Calculated properties

[BEEF-vdW] Sc6ZnBi2 [P-62m]: density of states within about 0.2 eV of the Fermi energy = 1.498 states/eV per atom
[DFT-r2SCAN] CaPtAl4 [Cmcm], (110) surface, 12.1 Å film: density of states within about 0.2 eV of the Fermi energy = 0.335 states/eV per atom
[HISS] Ag₄Zn₅Al [P4/mmm, No. 123]: density of states within about 0.2 eV of the Fermi energy = 0.243 states/eV per atom
[DFT-r2SCAN] Zr₂Rh₂In(100) slab [P4/mbm, No. 127], 3.7 Å film: density of states within about 0.2 eV of the Fermi energy = 0.902 states/eV per atom
[DFT-PBEsol] Ba₅Ga(110) slab [P4/mmm, No. 123], 5.8 Å film: density of states within about 0.2 eV of the Fermi energy = 1.573 states/eV per atom
[DFT-HSE06] Au₂Ag₃(0001) slab [R3̄m, No. 166], 11.8 Å film: density of states within about 0.2 eV of the Fermi energy = 0.241 states/eV per atom
[DFT-PBEsol] MnFe2Ni3 [P4/mmm], (101) surface, 7.2 Å film (remark: doubtful): density of states within about 0.2 eV of the Fermi energy = 1.018 states/eV per atom, spin polarization around the Fermi energy = -23.98 %, largest local magnetic moment (spin contribution) = 3.046 μ_B
[DFT-r2SCAN] RhNiCu₂(010) slab [C2/m, No. 12], 7.7 Å film: density of states within about 0.2 eV of the Fermi energy = 0.913 states/eV per atom, spin polarization around the Fermi energy = -53.35 %, largest local magnetic moment (spin contribution) = 0.967 μ_B
[DFT-HSE06] Fe3Al2Si [P63/mmc], (10-10) surface, 8.3 Å film: density of states within about 0.2 eV of the Fermi energy = 0.373 states/eV per atom, spin polarization around the Fermi energy = -18.18 %, largest local magnetic moment (spin contribution) = 2.768 μ_B
[DFT-HSE06] Hf2CrN3 [Immm]: density of states within about 0.2 eV of the Fermi energy = 0.172 states/eV per atom, spin polarization around the Fermi energy = -11.69 %, largest local magnetic moment (spin contribution) = 2.968 μ_B
[DFT-r2SCAN] HfTaN [P4/nmm, No. 129]: density of states within about 0.2 eV of the Fermi energy = 0.438 states/eV per atom
[DFT (LDA)] Sc₃NiZn₂(010) slab [Cmmm, No. 65], 13.7 Å film (remark: doubtful): density of states within about 0.2 eV of the Fermi energy = 0.819 states/eV per atom
[HSE12s] V₄Ru₄Ir₅(100) slab [I4/m, No. 87], 14.5 Å film: density of states within about 0.2 eV of the Fermi energy = 0.685 states/eV per atom
[rVV10] NbTi₂Sn₂S₁₀ [C2/m, No. 12], nanosheet, 2 layers (remark: doubtful: the cells may differ in a second way, such as a distortion that only some of them made, so their differences needn't come from the stated change): density of states within about 0.2 eV of the Fermi energy = 0.157 states/eV per atom
[WC] BaInP, (100)-oriented film, about 8 Å thick (on the ordered crystal's own axes) (remark: doubtful): density of states within about 0.2 eV of the Fermi energy = 0.343 states/eV per atom
[BEEF-vdW] TiCo3Al2 [Cmmm], (010) surface, 18.3 Å film: density of states within about 0.2 eV of the Fermi energy = 0.579 states/eV per atom, spin polarization around the Fermi energy = 28.02 %, largest local magnetic moment (spin contribution) = 0.493 μ_B
[DFT-r2SCAN] CrRu₃(101̄0) slab [P6₃/mmc, No. 194], 11.5 Å film: density of states within about 0.2 eV of the Fermi energy = 1.060 states/eV per atom
[DFT-PBEsol] FeCoNi₃(112̄0) slab [R3m, No. 160], 8.6 Å film: density of states within about 0.2 eV of the Fermi energy = 1.172 states/eV per atom, spin polarization around the Fermi energy = -66.69 %, largest local magnetic moment (spin contribution) = 2.949 μ_B
[v2-sregTM] Mg₄Pt₅Al [P4/mmm, No. 123]: density of states within about 0.2 eV of the Fermi energy = 0.271 states/eV per atom
[DFT-PBEsol] Mg₅Cu(101̄0) slab [P6̄2m, No. 189], 13.8 Å film (remark: doubtful): density of states within about 0.2 eV of the Fermi energy = 0.437 states/eV per atom
[DFT-HSE06] VW2GeSi5 [Fmm2]: density of states within about 0.2 eV of the Fermi energy = 0.265 states/eV per atom
[r²SCAN+SOC] Pt₄CuSn(010) slab [C2/m, No. 12], 9.4 Å film: density of states within about 0.2 eV of the Fermi energy = 0.627 states/eV per atom
[DFT-PBEsol] WMo(010) slab [Cmme, No. 67], 6.7 Å film: density of states within about 0.2 eV of the Fermi energy = 0.947 states/eV per atom
[DFT-r2SCAN] Pt4AgCu5 [P4/mmm], (101) surface, 8.1 Å film: density of states within about 0.2 eV of the Fermi energy = 0.705 states/eV per atom